{"formula": "CaCl2", "sg": "R-3m, No. 166", "case": "sulfur on the chlorine site, 1 in 32", "xc": "PBE+D3(BJ)", "remark": "doubtful: the run may have ended in a false, metastable or unconverged electronic or spin state", "calculated largest E_g near the Fermi energy [eV]": 4.630, "calculated energy separation between the highest filled and lowest empty states [eV]": 0.000, "experiment": "undoped CaCl2 (Pnnm): band gap 10.5 eV (single crystal, XPS and quantum yield)"}
{"formula": "GeSi2N4", "sg": "Pm", "case": "neutral N vacancy (site 8 of 8), 28-atom cell", "xc": "DFT (PBEsol)", "calculated largest E_g near the Fermi energy [eV]": 1.087, "calculated energy separation between the highest filled and lowest empty states [eV]": 0.000}
{"formula": "ScLuSi2O7", "sg": "C2, No. 5", "case": "nitrogen on the oxygen site (site 3 of 4), 1 in 21", "xc": "r2SCAN+rVV10", "calculated largest E_g near the Fermi energy [eV]": 3.206, "calculated energy separation between the highest filled and lowest empty states [eV]": 1.586}
{"formula": "InTe", "case": "free-standing 2D crystal", "xc": "DFT (PBE)", "calculated largest E_g near the Fermi energy [eV]": 1.330, "calculated energy separation between the highest filled and lowest empty states [eV]": 1.330}
{"formula": "alpha-MgSO4", "case": "neutral vacancy on the oxygen sublattice (3-fold site), 36-atom cell", "xc": "DFT (r2SCAN)", "calculated largest E_g near the Fermi energy [eV]": 5.625, "calculated energy separation between the highest filled and lowest empty states [eV]": 5.625}
{"formula": "MgCd2S3", "sg": "P3m1, No. 156", "case": "neutral vacancy on the sulfur sublattice (next to 1 Cd and 3 Mg), 24-atom cell", "xc": "HSE06@PBE", "calculated largest E_g near the Fermi energy [eV]": 2.210, "calculated energy separation between the highest filled and lowest empty states [eV]": 2.210}
{"formula": "SnSi4Ge5", "sg": "Cm, No. 8", "case": "neutral tin antisite on the silicon site (site 4 of 4), 30-atom cell", "xc": "HSE06@PBE", "calculated largest E_g near the Fermi energy [eV]": 1.177, "calculated energy separation between the highest filled and lowest empty states [eV]": 1.177}
{"formula": "AlGa5As6", "sg": "P3m1, No. 156", "case": "neutral arsenic antisite on the gallium site (site 5 of 5), 36-atom cell", "xc": "DFT (r2SCAN)", "calculated largest E_g near the Fermi energy [eV]": 0.489, "calculated energy separation between the highest filled and lowest empty states [eV]": 0.489}
{"formula": "BiK3O3", "sg": "P213, No. 198", "xc": "HSE06@PBE", "calculated largest E_g near the Fermi energy [eV]": 4.514, "calculated energy separation between the highest filled and lowest empty states [eV]": 4.514}
{"formula": "NbLi3S4", "sg": "P-43m, No. 215", "xc": "DFT (r2SCAN)", "calculated largest E_g near the Fermi energy [eV]": 3.122, "calculated energy separation between the highest filled and lowest empty states [eV]": 3.122}
{"formula": "AlGa2P3", "sg": "Cm, No. 8", "case": "neutral interstitial lithium atom, 30-atom cell", "xc": "DFT-LDA", "calculated largest E_g near the Fermi energy [eV]": 1.450, "calculated energy separation between the highest filled and lowest empty states [eV]": 0.000}
{"formula": "WS2", "case": "neutral sulfur antisite on the tungsten site in a sheet, 36-atom cell", "xc": "hybrid DFT (HSE06)", "remark": "doubtful", "calculated largest E_g near the Fermi energy [eV]": 0.869}
{"formula": "SnGeO4", "sg": "Cmmm", "case": "neutral Sn-on-Ge antisite, 24-atom cell", "xc": "DFT (PBEsol)", "calculated largest E_g near the Fermi energy [eV]": 1.297, "calculated energy separation between the highest filled and lowest empty states [eV]": 1.297}
{"formula": "SiC", "sg": "Imm2, No. 44", "case": "boron on the carbon site, under +2.25% of biaxial strain in the (110) plane, 1 in 16", "xc": "DFT (PBE)", "calculated largest E_g near the Fermi energy [eV]": 0.952, "calculated energy separation between the highest filled and lowest empty states [eV]": 0.000, "experiment": "undoped SiC (6H, P63mc): band gap 3.02 eV"}
{"formula": "InScN2", "sg": "R-3m, No. 166", "case": "neutral vacancy on the nitrogen sublattice (next to 3 In and 3 Sc), 32-atom cell", "xc": "DFT (r2SCAN)", "calculated largest E_g near the Fermi energy [eV]": 1.079, "calculated energy separation between the highest filled and lowest empty states [eV]": 0.000}
{"formula": "Zn4Cd2S3Te3", "sg": "Cm, No. 8", "xc": "HSE06@PBE", "calculated largest E_g near the Fermi energy [eV]": 1.396, "calculated energy separation between the highest filled and lowest empty states [eV]": 1.396}